Task: estimate the r2SCAN+rVV10 result for CdSb8As [R3m].
Answer: formation enthalpy 0.0 eV atom⁻¹

Task: estimate the PBEsol result for ordered Mg0.5Zn0.5Pd [P4/mmm, #123].
Answer: formation enthalpy -0.7 eV atom⁻¹

Task: estimate the HSE06 result for Ra2HgWO6 [Fm-3m, #225].
Answer: formation enthalpy -2.1 eV atom⁻¹

Task: estimate the r2SCAN+rVV10 result for KBrCl2 [Pa-3, #205].
Answer: formation enthalpy -1.3 eV atom⁻¹